Computed values

PET-OMat-S (machine-learned potential) predicts that D019 WIr3 (P63/mmc) has a shear modulus (Hill average) of 196.2 GPa, a Young's modulus (Hill average) of 493.5 GPa, an elastic constant C11 of 604.0 GPa, an elastic constant C12 of 201.4 GPa, an elastic constant C13 of 185.1 GPa and an elastic constant C33 of 711.2 GPa.
MACE-MPA-0 (machine-learned potential) gives YNiGa2 (Cmcm) a shear modulus (Hill average) of 43.94 GPa, a Young's modulus (Hill average) of 112.2 GPa, a Poisson's ratio (Hill average) of 0.277, a longitudinal speed of sound in a polycrystal of 4.564 km/s, a transverse speed of sound in a polycrystal of 2.534 km/s and an elastic Debye temperature of 324.2 K.
EAM (force field) predicts that Fe4PdPtNi10 (P2/m) has a shear modulus (Hill average) of 61.51 GPa, a Young's modulus (Hill average) of 163.8 GPa, a highest zone-centre vibration of the computed cell of 297.0 cm⁻¹, an energy of mixing from Fe2PdNi5 and Fe2PtNi5 in the Pbam structure of 0.640 meV/atom, a Poisson's ratio (Hill average) of 0.332 and a longitudinal speed of sound in a polycrystal of 4.928 km/s.
PET-OMAD-S (machine-learned potential) predicts that Ti2TaSi6 (C222) has a shear modulus (Hill average) of 106.2 GPa, a Young's modulus (Hill average) of 258.2 GPa, a highest zone-centre vibration of the computed cell of 388.8 cm⁻¹, a Poisson's ratio (Hill average) of 0.215, a longitudinal speed of sound in a polycrystal of 7.059 km/s and a transverse speed of sound in a polycrystal of 4.251 km/s.
GGA-PBEsol gives ZrGe2N4 (Cc) a shear modulus (Hill average) of 90.17 GPa, a Young's modulus (Hill average) of 226.5 GPa and a Poisson's ratio (Hill average) of 0.256.
PET-OMat-S (machine-learned potential) predicts that Ru3Pt5 (P4/mmm) has a shear modulus (Hill average) of 112.0 GPa, a Young's modulus (Hill average) of 292.7 GPa, an elastic constant C11 of 413.0 GPa, an elastic constant C12 of 159.6 GPa, an elastic constant C13 of 192.6 GPa and an elastic constant C33 of 359.9 GPa.
PET-OMat-S (machine-learned potential) gives Fe2Au4Pd3 (C2/m) a shear modulus (Hill average) of 37.97 GPa, a Young's modulus (Hill average) of 104.9 GPa, a highest zone-centre vibration of the computed cell of 183.3 cm⁻¹, a Poisson's ratio (Hill average) of 0.382, a longitudinal speed of sound in a polycrystal of 3.745 km/s and a transverse speed of sound in a polycrystal of 1.636 km/s.
PET-OMat-S+D3(BJ) (machine-learned potential) predicts that Rb2TiBr6 (Fm-3m) has a shear modulus (Hill average) of 7.35 GPa, a Young's modulus (Hill average) of 18.80 GPa, an elastic constant C11 of 20.24 GPa, an elastic constant C12 of 11.11 GPa, an elastic constant C44 of 10.13 GPa and a Poisson's ratio (Hill average) of 0.279.
PET-OMat-S (machine-learned potential) gives BiSb7P6Se2 (Cm) a shear modulus (Hill average) of 16.58 GPa, a Young's modulus (Hill average) of 42.83 GPa, a highest zone-centre vibration of the computed cell of 272.0 cm⁻¹, an energy of mixing from Bi4P3Se and Sb4P3Se in the Pm structure of 1.548 meV/atom, a Poisson's ratio (Hill average) of 0.291 and a longitudinal speed of sound in a polycrystal of 3.147 km/s.
MACE-MPA-0 (machine-learned potential) predicts that VCr5 (Cmmm) has a shear modulus (Hill average) of 117.8 GPa, a Young's modulus (Hill average) of 303.0 GPa, a Poisson's ratio (Hill average) of 0.286, a longitudinal speed of sound in a polycrystal of 7.419 km/s, a transverse speed of sound in a polycrystal of 4.061 km/s and an elastic Debye temperature of 588.1 K.
SevenNet-0 (machine-learned potential) gives ordered Hg0.75Zn0.25Te (I-42m) a shear modulus (Hill average) of 10.06 GPa, a Young's modulus (Hill average) of 27.64 GPa, an elastic constant C11 of 44.50 GPa, an elastic constant C12 of 32.42 GPa, an elastic constant C13 of 32.72 GPa and an elastic constant C33 of 44.06 GPa.
r²SCAN predicts that Ba3Zn2NiO6 (C2) has a shear modulus (Hill average) of 34.86 GPa, a Young's modulus (Hill average) of 92.88 GPa, a largest spin moment on one atom of 1.554 μB, an energy of mixing from BaZnO2 and BaNiO2 in the P3121 structure of 7.927 meV/atom, a Poisson's ratio (Hill average) of 0.332 and a longitudinal speed of sound in a polycrystal of 4.903 km/s.
GGA-PBEsol predicts that Sr6HfO8 (Fm-3m) has a shear modulus (Hill average) of 58.78 GPa, a Young's modulus (Hill average) of 145.8 GPa, an elastic constant C11 of 176.7 GPa and an elastic constant C12 of 51.92 GPa.
rev-vdW-DF2 predicts that SnPbGeBr6 (P312) has a shear modulus (Hill average) of 7.45 GPa, a Young's modulus (Hill average) of 19.40 GPa, an energy of mixing from Pb2GeBr6 and Sn2GeBr6 in the P-31m structure of 0.161 meV/atom, a Poisson's ratio (Hill average) of 0.301 and a hole mass (harmonic mean over directions) of 0.881 m_e.
MACE-MPA-0 (machine-learned potential) gives Sr8Bi3SbO2 (Amm2) a shear modulus (Hill average) of 25.37 GPa, a Young's modulus (Hill average) of 62.79 GPa, a highest zone-centre vibration of the computed cell of 338.3 cm⁻¹, an energy of mixing from Sr4Bi2O and Sr4Sb2O in the I4/mmm structure of 2.680 meV/atom, a Poisson's ratio (Hill average) of 0.238 and a longitudinal speed of sound in a polycrystal of 3.651 km/s.
HISS predicts that BaAl2Ga2O7 (P63/m) has a shear modulus (Hill average) of 84.96 GPa, a Young's modulus (Hill average) of 218.8 GPa, an elastic constant C11 of 284.4 GPa, an elastic constant C12 of 136.8 GPa, an elastic constant C13 of 91.57 GPa and an elastic constant C33 of 336.5 GPa.